[HSE06 on r2SCAN geometries] cubic CdSe (space group F-43m), γ-line for a rigid shift of 1/2[1-10] on the (110) plane (remark: not checked against measurements): unstable stacking fault energy (also relaxed sideways) = 620 mJ/m²
[rev-vdW-DF2] reaction Rh(EtCp)(chd)* + O* → Rh(chd)* + cyclo[C(CH2CH3)(O)CHCHCHCH]* on Rh(111), chd: 1,3-cyclohexadiene (remark: this method puts whole depositions too far uphill): reaction energy (each species adsorbed separately) = -1.04 eV
[r2SCAN+rVV10] P2O5-SiO2 glass with an atomic ratio Si:P of 8:1 (model composition Si₃₂P₄O₇₄), one HF molecule, at the transition state in one cell's bottleneck window, ringed by 8 silicon, 1 phosphorus and 9 oxygen atoms, centered 2.24 Å from the nearest atom of the unperturbed matrix, closest approach 1.51 Å between hydrogen and oxygen (remark: the glass is a bond-switching model): harmonic wavenumber of the guest with the glass held still (highest mode) = 3360 cm-1, harmonic wavenumber of the guest with the glass held still (2nd highest mode) = 940 cm-1, harmonic wavenumber of the guest with the glass held still (3rd highest mode) = 620 cm-1, harmonic wavenumber of the guest with the glass held still (4th highest mode) = 290 cm-1, harmonic wavenumber of the guest with the glass held still (5th highest mode) = 220 cm-1
[PBEsol ΔSCF on r2SCAN+rVV10 geometries] hydroxylated m-ZrO₂(-111) at a bridging OH coverage of 4.5 nm⁻², surface O atom (bonded to 2 H and Zr; donating an H bond to O; 0.9 Å above the adsorbate-free surface's top heavy atom) beside reacted hexafluoroacetylacetone (enol) (split into C5HF6O2 (on Zr) and H (on O)), surface coverage 0.75 nm⁻² (remark: its lab check passed, but had no case like this; other products may be lower): core-level O 1s binding energy (from the vacuum level of the adsorbate-free surface, calibrated to one measured line) = 538.69 eV, core-level O 1s binding-energy shift (relative to the substrate's own line) = 3.86 eV